## H interstitial near the Al2O3/Al0.25Ga0.75N(0001) interface, a-Al2O3/Al0.25Ga0.75N(0001) (Ga face) interface 1, 1.2 Å into the a-Al2O3, 1 O bonded at q = +1, 1 Al bonded at q = -1
r²SCAN results
remark: one site in one model; its depth differs with its charge; the same calculation in HSE06 missed its lab check
+1/-1 CTL relative to the Al0.25Ga0.75N VBM: 2.75 eV